α-cristobalite SiO2(101) with 4.9 single silanols per nm², band of the O-H stretch of weakly hydrogen-bonded OH bonded to Si (the higher in wavenumber of 2 such; 2 modes per cell) at the reacting site before the step O-H* + SiMe2(NMe2)2 → O-SiMe2(NMe2)* + HNMe2, 1.6 nm² cell by rev-vdW-DF2 (remark: such values missed their lab check in r2SCAN+rVV10) => intensity-weighted mean harmonic frequency 3622 1/cm